Simulation summary

We ran DFT (r2SCAN) on the (11-1) surface of BiScS2 in P21/m and found that its work function is 4.34 eV.
When a (11-20)-oriented Ta2V3Os surface in P6_3/mmc is calculated with DFT (r2SCAN), the work function is 4.01 eV.
When a (221)-oriented V6CoNi surface in Pm-3 (no spin) is calculated with DFT (r2SCAN), the work function is 3.94 eV.
We ran DFT (r2SCAN) on the (023) surface of VCr2C in Cmcm (no spin) and found that its work function is 4.64 eV.
When a (122)-oriented V12Ga3Ge surface in Pmmm is calculated with DFT (r2SCAN), the work function is 4.05 eV.
We ran DFT (r2SCAN) on a (112)-oriented Y2Co2Cu surface in Immm and found that its work function is 3.34 eV.
When a (110)-oriented YPd2Sn surface in Fm-3m is calculated with DFT-PBEsol, the work function is 3.52 eV.
We ran DFT (r2SCAN) on the (301) surface of NbW8 in I4/mmm and found that its work function is 4.75 eV.